{"formula": "alpha-quartz SiO2", "sg": "P3221", "case": "Al_{Si}–Cu_{i} pair, charge -1, spin 1/2, about C2 symmetry, nucleus: O with 2 Si at 1.59 to 1.65 Å, 3.54 Å from the atom with the most spin, mean of 2 alike", "xc": "DD-PBE0 on HSE06 geometries", "remark": "this charge is never the stable one", "Fermi contact hyperfine coupling a_iso of ¹⁷O [MHz]": -11.3, "¹⁷O anisotropic hfi parameter (A∥ − a)/2 [MHz]": -1.97, "CQ(¹⁷O) [MHz]": -5.58, "site spin magnetisation (Voronoi-cell integration) [electrons]": 0.013}
{"formula": "monoclinic HfO2", "sg": "P21/c", "case": "Co_{Hf}, charge 0, spin 5/2, about C1 symmetry, nucleus: O with 1 Co at 1.85 Å and 2 Hf at 2.09 to 2.16 Å, 1.85 Å from the atom with the most spin", "xc": "DD-PBE0 on HSE06 geometries", "remark": "a lower, rearranged state exists", "Fermi contact hyperfine coupling a_iso of ¹⁷O [MHz]": -17.5, "¹⁷O anisotropic hfi parameter (A∥ − a)/2 [MHz]": 3.73, "CQ(¹⁷O) [MHz]": -1.85, "site spin magnetisation (Voronoi-cell integration) [electrons]": 0.323}
{"formula": "alpha-Al2O3", "case": "Y_{Al}, charge +1, spin 1/2, about C1 symmetry, nucleus: O with 3 Al at 1.86 to 1.95 Å and 1 Y at 2.14 Å, 2.25 Å from the atom with the most spin", "xc": "DD-PBE0 on HSE06 geometries", "Fermi contact hyperfine coupling a_iso of ¹⁷O [MHz]": -45.9, "¹⁷O anisotropic hfi parameter (A∥ − a)/2 [MHz]": -31.9, "CQ(¹⁷O) [MHz]": -2.86, "site spin magnetisation (Voronoi-cell integration) [electrons]": 0.182}